According to DFT-PBE, the neutral germanium self-interstitial (Ge_i) in Ge3 N4 (I-43d) (supercell of 28 atoms) has a computed largest Eg near the Fermi energy of 0.788 eV and a computed ε(lowest unoccupied) − ε(highest occupied) of 0.788 eV. According to DFT-r2SCAN, neutral antisite titanium on the silicon sublattice (Ti_Si) (next to 2 Hf, 9 Si and 3 Ti) in ordered Hf0.25Ti0.75Si2 (C222) (supercell of 36 atoms) has a density of states within about 0.4 eV of the Fermi energy of 0.401 states/eV per atom. At the DFT (LDA) level, a sheet of Se2 Sn1 shows a computed largest Eg near the Fermi energy of 0.687 eV and a computed ε(lowest unoccupied) − ε(highest occupied) of 0.687 eV. According to DFT-PBE, B1 InN (remark: doubtful: it includes the strain energy of another functional's geometry) has a formation energy from the elements of 0.33 eV/atom. In experiments on InN (P63mc), the formation enthalpy is -4.2 kcal/mol (298 K). At the DFT-PBEsol level, Au1 Ga1 Li2 (F-43m) shows a density of states within about 0.2 eV of the Fermi energy of 0.295 states/eV per atom and a Fermi-surface average of vF of 10.39 10⁵ m/s. At the DFT-PBE level, Ba6SiGeO10 (I-42m) shows a V/N of 17.6 Å^3/atom. At the DFT-r2SCAN level, hcp Cu(0001) surface (P63/mmc) (8.4-Å-thick slab) shows a density of states within about 0.2 eV of the Fermi energy of 0.353 states/eV per atom. According to DFT-PBEsol, the (010) surface of RhCo (Amm2) (7.4 Å film) has an average nearest-neighbor distance of 2.435 Å, a slab thickness between the outermost nuclei of 5.559 Å and a minimum nearest-neighbour distance of 2.355 Å. According to vdW-DF2, Ba1 F1 P1 Zn1(100) surface (P4/nmm) (8.3-Å-thick slab) has an EA of 2.43 eV. At the DFT-PBEsol level, Ga2 N1 P1(11-20) surface (P3m1) (5.3-Å-thick slab) shows an EA of 4.40 eV. At the SevenNet-0 (machine-learned potential) level, neutral antisite tin on the silicon sublattice (Sn_Si) (next to 4 Si) in ordered Sn0.25Si0.75 (P-4m2) (Sn-rich environment, 32 atoms per supercell) shows an E_form of 0.65 eV. According to DFT-PBEsol, the (100) surface of WP2 (C2/m) (7.4 Å film) has a density of states within about 0.2 eV of the Fermi energy of 0.500 states/eV per atom. According to PBE+D3(BJ), the neutral selenium vacancy (V_Se) (site 2 of 3) in ordered PtSe1.5Te0.5 (P-3m1) (supercell of 36 atoms) has a density of states within about 0.4 eV of the Fermi energy of 0.357 states/eV per atom. According to DFT-PBE, Hf1 N2 W1(11-20) surface (P-6m2) (5.9-Å-thick slab) has a surface formation energy of 2.35 J m⁻². According to PBE+rVV10L, ordered NiGe0.5Si0.5 (P21/m) (remark: doubtful: it includes the strain energy of another functional's geometry) has a formation energy from the elements of -0.42 eV/atom. According to MACE-MPA-0 (machine-learned potential), the (010) surface of TiIrO4 (Cmmm) (6.5 Å film) has a surface formation energy of 0.57 J m⁻². According to optB88-vdW, a tungsten substitutional on scandium (W_Sc) in B4 C4 Sc1 Sr1 (P4/m) (1 in every 4 substituted) has a density of states within about 0.4 eV of the Fermi energy of 0.070 states/eV per atom. According to HSEsol, the (110) surface of Ga4GeS8 (C2/m) (7.0 Å film) (remark: doubtful: the cells may differ in a second way, such as a distortion that only some of them made, so their differences needn't come from the stated change) has an EA of 4.24 eV. According to AM05, neutral antisite sulfur on the molybdenum sublattice (S_Mo) in a sheet of Mo1 S2 (supercell of 36 atoms) has an ionization potential of 5.44 eV. According to DFT-PBEsol, a nitrogen substitutional on oxygen (N_O) (site 2 of 6) in O9 Pb3 Ti2 Zr1 (Pmm2) (11.1% N doping) has a lattice constant a of 3.941 Å, a lattice parameter b of 12.05 Å, a cell length c of 4.215 Å, an average distance from the impurity site to the 2 nearest atoms of 2.134 Å and a change in average atomic volume of 0.292 %. According to DFT-PBEsol, neutral antisite silicon on the nickel sublattice (Si_Ni) in Ni2 Pd3 Pt1 Si3 (Amm2) (supercell of 36 atoms) has an average outward relaxation of the first-neighbor shell around the defect of 0.180 Å and a maximum change in position of a host atom of 0.263 Å. At the MACE-MPA-0 (machine-learned potential) level, Ag3 Co3 Cu3 In2 Pd1 (P3m1) shows a Debye temperature from elastic constants of 238.4 K. According to optB88-vdW, orthorhombic CaCl2(001) surface (Pnnm) (8.2-Å-thick slab) has an ionization potential of 7.25 eV. At the DFT (LDA) level, In1 O3 Sc1 (R32) shows a computed largest Eg near the Fermi energy of 2.644 eV and a computed ε(lowest unoccupied) − ε(highest occupied) of 2.644 eV. At the DFT-PBEsol level, neutral antisite selenium on the tellurium sublattice (Se_Te) (6-fold site) in ordered Sb2Se1.5Te1.5 (P-1) (supercell of 30 atoms) shows a computed ε(lowest unoccupied) − ε(highest occupied) of 0.000 eV. At the HSE06@PBE level, the (11-20) surface of AlGaN2 (P3m1) (4.8 Å film) shows an EA of 3.59 eV. According to DFT-PBE, Pd (Im-3m) has a lattice constant a of 3.136 Å, a ρ of 11.46 g/cm³, an average nearest-neighbor distance of 2.716 Å and a mean nearest-neighbour (NN) distance of palladium for a coordination number of 8 of 2.716 Å. In experiments on Pd (Fm-3m), the density is 12.02 g/cm³ (wrought metal). According to DFT (LDA), a germanium substitutional on gallium (Ge_Ga) (site 5 of 5) in Al1 Ga5 N6 (P3m1) (1 in every 20 substituted) (remark: doubtful: it includes the strain energy of another functional's geometry) has an energy of substitution of 2.16 eV. At the DFT-PBE level, orthorhombic ZnGeN2(010) surface (9.7-Å-thick slab) shows a surface formation energy of 1.56 J m⁻². According to PW91, a nickel substitutional on lithium (Ni_Li) (3-fold site) in Hf1 Li2 O6 W1 (R3) (1 in every 8 substituted) has a cell spin magnetic moment of 1.036 μ_B and a largest on-site spin moment of 1.342 μ_B. According to DFT-PBEsol, Ag1 Cu2 Pt1(110) surface (Pmm2) (6.6-Å-thick slab) (remark: doubtful) has a vacuum work function of 4.99 eV. At the DFT (LDA) level, antifluorite Na2Te(111) surface (16.4-Å-thick slab) shows an EA of 2.19 eV.